r²SCAN predicts that a Zn atom (bonded to 5 O; 3.02 Å from the defect) at an O vacancy holding one H (charge +1; as H on metal; the missing O was bonded to 3 In and 1 Zn; nearest metals Zn at 1.8 Å, In at 2.2 Å, In at 2.3 Å, In at 2.5 Å and Zn at 3.0 Å) in non-crystalline InGaZnO₄ (remark: such values missed their lab check; a learned potential made the glass) has a ⁶⁷Zn quadrupole coupling C_Q (eQV_zz/h) of 17.6 MHz and an EFG asymmetry parameter η of 0.73.